DFT results

- Sc3AsTe2 (C2/c, monoclinic), (010) face, d_slab = 6.0 Å: HSE06 hybrid DFT calculated band gap 0.00 eV